With PBE+D3(BJ), we obtain for a sheet of In2SeS in P-3m1, trigonal (1L nanosheet) a cleavage energy of 0.29 J/m².
Calculations on a sheet of Na2ReIBr5 with DFT-r2SCAN yield an ionization potential of 6.70 eV.
Calculations on the (100) surface of TaSiAs in P4/nmm (3.5 Å film) with DFT (LDA) yield a density of states within about 0.2 eV of the Fermi level of 0.557 states/eV per atom.
With PET-OMat-S (machine-learned potential), we obtain for Co2PtNi9 in P-3m1, trigonal a bulk modulus of 198 GPa.